DFT results

CaCsSCl (R3m) / DD-PBE0 / calculated bandgap 5.22 eV
K2NiF4-type Ca₂SiO₄ / RPA@r²SCAN / heat of formation -3.21 eV per atom [lab value: Ca2SiO4 (β (larnite), P21/c): formation enthalpy -2307 kJ/mol (298 K)]